| compound | symmetry | method | calculated band gap E_g [eV] |
|---|---|---|---|
| Zr₂NbZn | P4/mmm | r²SCAN | 0.00 |